{"formula": "Al2BP3", "sg": "#8", "case": "neutral aluminum vacancy (VAl) (site 2 of 4), 72-site supercell", "xc": "r2SCAN", "mean outward NN displacement Δr around the defect [Å]": -0.217, "greatest distance moved by any host atom [Å]": 0.779}
{"formula": "La5InTe4", "sg": "#87", "xc": "r²SCAN+SOC", "average DOS within approximately ±0.4 eV of the Fermi level [states/eV per atom]": 0.488}
{"formula": "Mg2ZnSb2", "sg": "#156", "case": "substitutional gallium on the zinc site (GaZn), on 1 of 9 sublattice sites", "xc": "PBEsol+D3(BJ)", "remark": "doubtful: it includes the strain energy of another functional's geometry", "substitution energy E_sub [eV]": 0.12}
{"formula": "NaAlP2Se6", "case": "neutral aluminum vacancy (VAl) in a sheet, 40-atom cell, chemical potentials of the pure elements", "xc": "r²SCAN+D4", "remark": "doubtful: it includes the strain energy of another functional's geometry", "defect formation energy [eV]": 5.34}